DFT results

## a-InGaZnO<sub>4</sub> at a low density of 5.53 g/cm³, Zn atom (neighbours O at 1.89, 1.89 and 1.91 Å; nearest metal Ga at 2.99 Å; 2.59 Å from the defect) at an O vacancy (charge +2; the missing O was bonded to 2 In and 1 Zn; nearest metals In at 2.2 Å, In at 2.4 Å, Zn at 2.6 Å, Zn at 3.7 Å and Zn at 3.7 Å)
r²SCAN results
remark: such values missed their lab check; a learned potential made the glass
zinc-67 quadrupolar coupling C_Q: 53.8 MHz
electric-field-gradient (EFG) asymmetry η: 0.03